{"formula": "orthorhombic yttrium(III) fluoride", "case": "substitutional C impurity at the Y site", "xc": "HSE", "remark": "an unsure finite-size correction; the host's gap may be too narrow; this method missed its lab check", "(4-/5-) CTL above the VBM [eV]": 8.81, "(4-/5-) CTL below the CBM [eV]": 1.42}
{"formula": "otherwise H-covered Si(110)", "case": "loss peak (mostly the Si-H stretch of SiH bonded to Ge and two Si) in the infrared difference spectrum (after less before, reacting groups only, field normal to the surface, 20 cm-1 line width) of the step B2H6(g) → BH3* + BH3(g) (at two bonded surface atoms (bare Ge and bare Ge)), 1.3 nm² cell", "xc": "r2SCAN+rVV10", "remark": "the product may have lower forms", "ν̃_harm [cm-1]": 2128}
{"formula": "the aqueous cleavage of the Si-O bond of Si(OSiH3)2(OH)-OH (a cluster model of SiO2) by acid hydrolysis with H3O⁺", "case": "3 further explicit waters, etchant at 1 mol/L, associative path", "xc": "PBE0-D3(BJ)/SMD//B3LYP-D4", "remark": "this method missed its lab check; probably too high, as the hydronium must stay beside the bond", "ΔG‡ at 25 °C (maximum rise in G from the reactants or any prior minimum) [kJ/mol]": 74.3, "per-bond log10 TST rate (rate in s⁻¹) for 1 M etchant at T = 25 °C": -0.2}
{"formula": "gaseous CeC16H36O4 in the saturated vapor over solid Ce2(OtBu)8", "case": "P21/c phase, molecular solid, 2 formula units in each primitive cell", "xc": "r2SCAN+rVV10//rev-vdW-DF2", "remark": "the same calculation in rev-vdW-DF2 missed its lab check on differences between like compounds; melting and decomposition are ignored; a very soft mode may overstate the entropy and pressure", "vapour-phase mole fraction at the temperature where the vapour pressure reaches 1 Torr": 1}
{"formula": "LaAlO3 glass", "case": "reaction Al-O + H2O → Al-OH + H-O of one molecule with one Al-O bond, at one 1.76 Å bond picked for a low transition state and for a low product, with the attacked Al bonded to 4 O, and the leaving O to 2 Al and 1 La at angles of 95° and 121° to the bond", "xc": "r2SCAN on r2SCAN+rVV10 geometries", "remark": "barely checked against measurements; a learned potential made the glass; other bonds change too; probably about 0.2 eV too low, to judge by coupled cluster on molecules; the search is unsure in glasses with a metal; includes the molecule's move from another atom, where it may react more easily; next to no barrier is left with zero-point energy; the attacked bond doesn't fully break", "barrier height from the molecule's lowest-energy configuration adjacent to the bond [eV]": 0.05}
{"formula": "amorphous In-Zn oxide (In:Zn = 1:1)", "case": "Zn atom (neighbours O at 1.89, 2.00, 2.00 and 2.03 Å; nearest metal In at 3.01 Å; 2.49 Å from the defect) at interstitial H (charge +1; as a hydroxyl; nearest metals Zn at 2.5 Å, Zn at 2.5 Å, In at 2.7 Å, In at 3.0 Å and In at 3.0 Å)", "xc": "LAK on r2SCAN geometries", "remark": "such values missed their lab check; a learned potential made the glass", "nuclear quadrupole coupling constant C_Q of ⁶⁷Zn [MHz]": -21.7, "EFG asymmetry parameter η": 0.34}
{"formula": "monoclinic zirconium(IV) oxide", "sg": "P2_1/c", "case": "substitutional Hf impurity at the Zr site paired with a substitutional Mg impurity at the Zr site, net charge 0 e", "xc": "r²SCAN", "q_Bader(O) for one atom 3.1 Å from the defect center [e]": -1.36, "partial charge q from Bader analysis of one O atom 3.7 Å away from the defect center, the lower in signed value of 2 types there [e]": -1.30, "average Bader charge of 2 O atoms 3.7 Å from the defect center (higher-valued of 2 types at that distance) [e]": -0.76, "q_Bader(Zr) for one atom 4.2 Å from the defect center [e]": 2.64, "q_Bader(Zr) for one atom 4.5 Å from the defect center [e]": 2.64, "q_Bader(Zr) for one atom 4.6 Å from the defect center [e]": 2.66}
{"formula": "OH on S's site in free-standing monolayer SnS (puckered)", "xc": "rev-vdW-DF2", "remark": "one charge is never the lowest in HSE06 (negative U); such values missed their lab check", "(1+/0) CTL above the VBM [eV]": 1.14, "(1+/0) CTL below the CBM [eV]": 0.37, "absolute (+1/0) transition level (vacuum level = 0) [eV]": -3.66, "(0/1-) CTL above the VBM [eV]": 1.03, "(0/1-) CTL below the CBM [eV]": 0.47, "absolute (0/-1) transition level (vacuum level = 0) [eV]": -3.76}
{"formula": "monoclinic HfO2", "sg": "P21/c", "case": "Ir on Hf's site, charge 0, spin 1/2, about C1 symmetry, nucleus: O with 3 Hf at 2.08 to 2.13 Å, 2.67 Å from the atom with the most spin", "xc": "HSE", "isotropic hyperfine interaction with the oxygen-17 nucleus [MHz]": -26.3, "anisotropic ¹⁷O hyperfine coupling constant b (A∥ = a + 2b) [MHz]": -10.3, "nuclear quadrupole coupling constant of ¹⁷O [MHz]": 1.08, "EFG asymmetry parameter η": 0.58, "∫(ρ↑ − ρ↓) dV over the atom's Voronoi cell [electrons]": 0.065, "s-orbital spin population in the atom's PAW sphere [electrons]": 0.003}
{"formula": "interstitially incorporated Zn in amorphous Si2N2O", "case": "Fermi energy at midgap", "xc": "r²SCAN", "remark": "not checked against measurements; a learned potential made the glass; no lower charge was tried; the guest binds to a flaw of the glass in some cells", "ground-state charge state [e]": 0.00}
{"formula": "amorphous ternary oxide containing gallium and zinc in a mole ratio of 1 to 1", "case": "Ga atom (with a share of the trapped electrons; neighbours O at 1.86, 1.91 and 1.91 Å; nearest metal Zn at 2.57 Å; 1.55 Å from the defect) at an O vacancy (charge 0; the missing O was bonded to 1 Ga and 2 Zn; nearest metals Ga at 1.5 Å, Zn at 1.6 Å, Zn at 1.7 Å, Zn at 3.5 Å and Zn at 3.6 Å)", "xc": "r2SCAN ΔSCF", "remark": "not checked against measurements; a learned potential made the glass", "Ga 2p core-level binding energy shift relative to the Ga average in the defect-free film [eV]": -0.15}
{"formula": "amorphous SiO2 surface with OSiMe3 and OH densities of 2.1 and 2.1 nm⁻², respectively", "case": "C atom (in C11H20O2; bonded to 4 C; one of 2 alike) of reacted 2,2,6,6-tetramethyl-3,5-heptanedione (enol) (turned into C12H23O2 (with CH3 from the slab, on Si)), adsorption density 0.69 nm⁻²", "xc": "r2SCAN+rVV10", "remark": "one small patch, and a learned potential made the glass; the surface is metastable, as it has a lower form; other products may be lower", "minimum bond distance r_min(C–C) [Å]": 1.53, "longest C–C bond length [Å]": 1.57, "height z (z = 0 at the top heavy atom of the adsorbate-free surface) [Å]": 1.5}